crystal  system  method  remark  total hafnium spin population [electrons]  total lanthanum spin population [electrons]  total oxygen spin population [electrons]  total zirconium spin population [electrons]
ferroelectric orthorhombic HfO₂  complex formed by substitutional lanthanum on the hafnium site and substitutional zirconium on the hafnium site, q = 0, S = 1/2, approximately C1 symmetry  PBEsol on HSE06 geometries  a lower, rearranged state exists; the electron may be partly the host's own  -0.01  0.04  0.98  0.00